Simulation summary

| Compound | Symmetry | Theory | Result |
|---|---|---|---|
| orthorhombic CaS3Sb | Pnma | r2SCAN | unscreened intraband plasma energy 2.39 eV; smallest principal Drude plasma energy ħω_p 1.47 eV; energy of the lowest-lying plasmon 18.20 eV; solar absorptance αs (opaque) 66 %; VLT (10 nm film) 49 %; spectral width of the hyperbolic regime 0.00 eV |
| tetragonal CuRh2Si | P4/mmm | r2SCAN | plasma frequency 5.06 eV; rms Fermi velocity ⟨v_F²⟩^(1/2) 5.76 ×10⁵ m/s; resistivity–mean free path product (ρλ) 12.3 ×10⁻¹⁶ Ω m²; min. plasma freq. 4.40 eV; highest plasma frequency ωp in any direction 5.37 eV; ρλ product along the best axis 11.0 ×10⁻¹⁶ Ω m² |
| hexagonal Ga3Rh2Ti3 | P-62m | r2SCAN | interband ε2 at 0.5 eV 84; interband ε2 at 0.75 eV 68; interband ε2 at 1 eV 55; interband ε2 at 1.25 eV 44; interband ε2 at 1.5 eV 37; interband ε2 at 2 eV 23 |
| monoclinic FeTi4V | C2/m | r2SCAN | density of states at the Fermi energy 0.81 per eV per atom |
| rhombohedral Br8Ge3Mg | R-3m | r2SCAN+rVV10 shifted to the HSE06 gap | E_onset (direct absorption, α = 1/μm) 3.45 eV; theoretical absorption onset energy minus bandgap 0.22 eV; E_onset (direct absorption, α = 10/μm) 3.79 eV; coefficient of direct absorption for 589 nm light 0.00 per μm; limiting efficiency of a 0.5-micrometre-thick solar cell based on the direct absorption spectrum 1.4 % |
| rhombohedral Fe17N3Nd2 | R-3m | r2SCAN | mean atomic volume 12.8 Å^3/atom |
| orthorhombic AlCa2Zn3 | Fmmm | r2SCAN | density of states at the Fermi energy 0.57 per eV per atom |
| Rb2AgInCl6 double perovskite | Fm-3m | r2SCAN+rVV10 | average Bader volume of Rb 29.5 Å³; average Bader volume of Ag 17.7 Å³; average Bader volume of In 13.4 Å³; average Bader volume of Cl 30.9 Å³ |